DFT results

compound, system, theory, remark, "size of the quadrupole coupling C_Q of ¹⁷O (mean over the 9 sites where it's bonded to 2 In, 1 Ga and 1 Zn) [MHz]", size of the quadrupole coupling C_Q of ¹⁷O (mean over the 6 sites where it's bonded to 3 In and 1 Ga) [MHz], size of the quadrupole coupling C_Q of ¹⁷O (mean over the 4 sites where it's bonded to 3 In and 1 Zn) [MHz], size of the quadrupole coupling C_Q of ¹⁷O (mean over the 6 sites where it's bonded to 1 In and 2 Ga) [MHz], "size of the quadrupole coupling C_Q of ¹⁷O (mean over the 6 sites where it's bonded to 1 In, 1 Ga and 1 Zn) [MHz]", "size of the quadrupole coupling C_Q of ¹⁷O (mean over the 9 sites where it's bonded to 1 In, 1 Ga and 2 Zn) [MHz]"
amorphous InGaZnO4 (a-InGaZnO4), O atom (of those within 4 Å) whose 1s level changes most at an O vacancy (charge +2), HSE06 on r2SCAN geometries, such values missed their lab check; a learned potential made the glass; some sites include a lasting rearrangement of the glass, 2.90, 3.10, 2.66, 5.82, 5.59, 2.83